Q: What does ωB97M-V//r²SCAN+rVV10 give for the reaction AlCl3(PMe3)* + PMe3(g) → AlCl3(PMe3)2* at a top Al atom (originally bonded to 3 O) on bare amorphous Al<sub>2</sub>O<sub>3</sub> surface (surface unit cell of 1.11 nm²) (remark: not checked against measurements; a state may be metastable; one patch of a glass that a learned potential made)?
A: The reaction energy of the ligand's uptake is -0.26 eV.

Task: estimate the HSE06-D3(BJ)//r²SCAN+rVV10 result for the reaction Hf(SCH3)* + Cl* + CH3SH(g) → Hf(SCH3)2* + HCl(g) at a top Hf atom (originally bonded to 4 O and 3 Cl) on chlorine-terminated m-HfO<sub>2</sub>(-111) with a Cl surface density of 9.2 nm⁻² (surface unit cell of 1.31 nm²) (remark: not checked against measurements; includes the strain of a crowded layer; may include a rearrangement of the surface).
Answer: reaction energy of the ligand's uptake 0.15 eV